First-principles data

At the r2SCAN+rVV10 level, Cu(001) on B-ended HfB2(0001) (aluminium diboride structure) shows a work of separation W_sep of 4.07 J m-2, a min(W_sep, 2γ_metal) of 4.04 J m-2, a contact angle of 0 ° and an interfacial distance of 1.81 Å.

At the r2SCAN+rVV10 level, Fm-3m TiN(100) on I4/m Nb21S8(110) shows a work of separation W_sep of 2.40 J m-2, a minimum interfacial distance of 2.09 Å and a work function difference (film minus the substrate) of -0.84 eV.

According to r2SCAN+rVV10 with HSE06 band edges, Pnma Co2Si(001) on P3121 AlAsO4(01-12) (remark: this method failed a lab check: a barrier's change between two metals on one substrate) has an n-type Schottky barrier height of 1.59 eV and a p-type Schottky barrier height of 4.65 eV.

At the r2SCAN+rVV10 with HSE06 band edges level, the SrTe(100) [Fm-3m]/LuVO₄(110) [I4₁/amd] heterojunction shows a VBM of the film relative to the substrate of 3.93 eV and a CBM of the film relative to the substrate of 1.71 eV.

According to r2SCAN+rVV10, MgSiAs₂(110) [I-42d] grown on AgGaSe₂(110) [I-42d], fit 2 has an ideal work of separation of 0.76 J m-2, a minimum distance across the interface of 2.36 Å and an interface dipole of -0.19 eV.

According to r2SCAN+rVV10, Rh₂P(100) [Fm-3m] grown on ErSb(100) [Fm-3m] has a work of separation W_sep of 3.04 J m-2, a minimum interfacial distance of 2.55 Å and a work function difference (film minus the substrate) of 0.53 eV.

According to r2SCAN+rVV10 with HSE06 band edges, the Te₃SeO₈(001) [P-1]/AlInP₂(100) [P-4m2] [zincblende (110)] heterojunction has a VBM of the film relative to the substrate of -1.98 eV and a CBM of the film relative to the substrate of -0.25 eV.

At the HSE06+SOC level, the In₀.₄₃₇₅Ga₀.₅₆₂₅As₀.₂₅Sb₀.₇₅/In₀.₀₆₂₅Ga₀.₉₃₇₅Sb interface, coherently strained to (110)-oriented AlSb shows a CBM of the second layer relative to the first layer of 0.247 eV, a VBM of the first layer relative to the second layer of -0.079 eV, a calculated band gap of the first layer of 0.240 eV and a calculated band gap of the second layer of 0.408 eV.

At the r²SCAN level, the Ge(001)/Ta₂B interface shows a specific interfacial energy of 1.35 J m-2.

At the r²SCAN level, TaPd2 on Si(110) shows a specific interfacial energy of -0.05 J m-2.

At the r2SCAN+rVV10 level, ZnSiAs₂(110) [I-42d] grown on CaI₂(0001) [P-3m1] shows a work of separation W_sep of 0.19 J m-2, a minimum interfacial distance of 3.77 Å and an interface dipole of 0.18 eV.

According to r2SCAN+rVV10 with HSE06 band edges, 1L ZrS₃ on a Cu(110) electrode (remark: the sheet didn't stay whole; this method failed a lab check: a barrier's change between two contacts, against spectra) has an n-type Schottky barrier height of 0.515 eV and a p-type Schottky barrier height of 1.509 eV.

According to r2SCAN+rVV10 with HSE06 band edges, the MgWO₄(110) [P2/c]/Sr₃SiO(100) [Pnma] heterojunction has a VBM of the film relative to the substrate of -4.52 eV and a CBM of the film relative to the substrate of -0.39 eV.

At the r2SCAN+rVV10 level, I4/m Nb4N5(100) on P42/mnm TaO2(110) shows a minimum interfacial distance of 2.08 Å and a work function difference (film minus the substrate) of -0.43 eV.

At the r2SCAN with HSE06 band edges level, the AlGaAs₂(001)/Mo₃S₄ interface (remark: this method failed its lab check) shows an n-type Schottky barrier height of 1.00 eV and a p-type Schottky barrier height of 0.74 eV.

According to r2SCAN+rVV10, Pm-3m TmAu(111) on R-3m Ba3As2O8(0001) has a minimum interfacial distance of 2.25 Å and an interface dipole of 2.70 eV.

According to r2SCAN+rVV10, Re(0001) on Ti-ended TiB2(0001) (aluminium diboride structure) has a work of separation W_sep of 5.38 J m-2, a min(W_sep, 2γ_metal) of 5.38 J m-2, a contact angle of 47 ° and an interfacial distance of 2.34 Å.

According to r2SCAN+rVV10, Pt(111) on HfO2(001) (baddeleyite structure) has an interfacial distance of 1.74 Å.

According to r2SCAN+rVV10, the AlP(110) [F-43m]/CuGaSe₂(110) [I-42d] heterojunction has a VBM of the film relative to the substrate of -0.98 eV.

At the r²SCAN level, a film of amorphous SrTiO₃ on 4H-SiC (remark: a learned potential made the glass) shows a density of the dielectric of 3.831 g cm⁻³ and an optical permittivity of the dielectric of 3.481.

According to r²SCAN, amorphous ZrO₂ with a crystalline AlMo overlayer, with 4.5 interfacial O atoms per nm² (remark: a learned potential made the glass) has a work function Φ of the detached electrode of 4.616 eV and a work of adhesion Wad for rigid separation of 2.780 J m-2.

At the HSE level, P-4m2 Si3Ge(112) [diamond structure (110)] on F-43m GaP(110) (remark: not checked against measurements) shows a VBM of the film relative to the substrate of 0.69 eV and a CBM of the film relative to the substrate of -0.69 eV.

At the HSE06+SOC level, the In₀.₁₂₅Al₀.₈₇₅As₀.₇₅P₀.₂₅/In₀.₃₁₂₅Al₀.₅₆₂₅Ga₀.₁₂₅As interface, coherently strained to (001)-oriented GaAs shows a CBM of the second layer relative to the first layer of 0.121 eV, a VBM of the first layer relative to the second layer of -0.361 eV, a calculated band gap of the first layer of 1.963 eV and a calculated band gap of the second layer of 1.723 eV.

According to r2SCAN+rVV10, Al₂O₃(0001) [R-3c] grown on Ir(111) [Fm-3m] (remark: this method missed its lab check) has a zero-frequency relative permittivity of the film's bulk crystal in the out-of-plane direction of 11.2 and an optical dielectric constant of the film's bulk crystal along the film normal of 3.08.

According to r2SCAN+rVV10 with HSE06 band edges, a film of Ru(0001) on BaWO₄(001) has an n-type Schottky barrier height of 2.01 eV.

According to r2SCAN+rVV10 with HSE06 band edges, 1L α-In₂Se₃ (tetrahedral In down) on an Au(100) electrode (remark: this method failed a lab check: a barrier's change between two contacts, against spectra) has an n-type Schottky barrier height of 0.42 eV and a p-type Schottky barrier height of 1.117 eV.

According to HSE06+SOC, the In₀.₃₇₅Al₀.₆₂₅As₀.₅P₀.₅/In₀.₆₂₅Ga₀.₃₇₅As₀.₀₆₂₅P₀.₉₃₇₅ interface, coherently strained to (110)-oriented GaAs₀.₈₇₅Sb₀.₁₂₅ has a CBM of the second layer relative to the first layer of -0.242 eV, a VBM of the first layer relative to the second layer of -0.131 eV, a calculated band gap of the first layer of 2.025 eV and a calculated band gap of the second layer of 1.652 eV.

At the a dielectric-dependent hybrid+SOC level, the YScO₃/NaNbO₃ interface, coherently strained to (001)-oriented NaNbO₃ shows a VBM of the first layer relative to the second layer of 0.152 eV, a calculated band gap of the first layer of 6.875 eV and a calculated band gap of the second layer of 3.531 eV.

According to r2SCAN with HSE06 band edges, the 3C-SiC(001)/PdZn interface (remark: this method failed its lab check) has an n-type Schottky barrier height of 0.86 eV and a p-type Schottky barrier height of 1.36 eV.

According to r2SCAN+rVV10 with HSE06 band edges, Pd(111) on MgSiN2(010) (β-NaFeO2 structure) has an n-type Schottky barrier height of 3.37 eV.

According to r2SCAN+rVV10, AlN(11-20) [P6₃mc] grown on MoN(11-20) [P6₃mc] (remark: this method missed its lab check) has an out-of-plane static dielectric constant of the film of 7.85.

At the r2SCAN+rVV10 with dielectric-dependent hybrid r2SCAN band edges level, the CuGaSe₂(110) [I-42d]/InGaP₂(100) [P-4m2] [zincblende (110)] heterojunction (remark: not checked against measurements) shows a VBM of the film relative to the substrate of 0.23 eV and a CBM of the film relative to the substrate of -0.35 eV.